Computed values

When the reaction [C2H3O2]* + Ru(EtCp)2 → EtCp* + [C2H3O2]Ru(EtCp) (Ru(EtCp)2 = bis(ethylcyclopentadienyl)ruthenium) at a full inhibitor layer of acetic acid (bound by AcOH + OH* → C2H3O2* + H2O; 3.4 per nm²) on a-SiO$_{2}$ slab with 4.1 surface OH per nm² (in-plane cell area 1.45 nm², pressure of the gas 10 Pa) is calculated with transition-state theory on r2SCAN+rVV10 (remark: not checked against measurements; from a constrained structure, not a true saddle; one patch of a glass that a learned potential made; the slab has a lower form; with estimated vibrations), the base-10 logarithm of the Arrhenius A factor for reaction from the adsorbed precursor state in s⁻¹ at 250 °C is 11.1 and the log10 k$_{fwd}$ (k$_{fwd}$ in s⁻¹, adsorbed reactant) at 250 °C is -19.6. We ran r2SCAN+rVV10 on the etch step (*O)2(*SiCl)SiCl + HCl(g) → (*O)(*SiCl)SiCl2 + *OH (HCl breaking the Si-O back bond; O inserted in two of its back bonds) on (2×1) Si(100) with one chlorine atom chemisorbed on each atom of the surface dimers (lateral cell size: 1.18 nm²) and found that its ΔZPE‡ (relative to the adsorbed state) is -0.04 eV, its change in zero-point energy from the separated reactants to the transition state is -0.03 eV, its ZPE(adsorbed reactant state) − ZPE(separated reactants) is 0.01 eV and its ZPE correction to the reaction energy (separated reactants → product) is 0.13 eV.